1. Ir8 Pt1 (I4/mmm), (100) face, 16.3 Å thick film: HSE06 average DOS within approximately ±0.2 eV of the Fermi level 0.819 states/eV per atom
2. ordered TiBr₀.₅I₂.₅ (Amm2): r²SCAN+D3(BJ) length of lattice vector a 6.607 Å, unit cell dimension b 12.37 Å, lattice constant c 6.996 Å